With MACE-MPA-0 (machine-learned potential), we obtain for a substitutional Bi impurity at the Sn site in tetragonal SnGeSi4 (space group I-4m2) (1 out of 5) a substitutional energy of 0.75 eV.
With DFT-PBEsol, we obtain for a substitutional P impurity at the S site (6-fold site) in monoclinic Bi2AgS3F (space group P2_1/m) (1 out of 12) a substitutional energy of 1.37 eV.
With N12, we obtain for a substitutional Pb impurity at the Ag site in trigonal IrAg2F6 (space group P-31m) (1 out of 6) a DOS near E_F (about ±0.4 eV) of 0.642 states/eV per atom, a spin polarization ratio near the Fermi energy of -37.53 %, a total magnetic moment per cell of 1.995 Bohr magnetons and a largest local magnetic moment (spin contribution) of 0.455 Bohr magnetons.
With DFT (LDA), we obtain for monoclinic Ga2Cd4AgCuSe8 (space group Pm) (remark: doubtful: it includes the strain energy of another functional's geometry) a ΔE_mix vs. Pmn21 AgCd2GaSe4 and Pmn21 CuCd2GaSe4 of 2.521 meV per atom.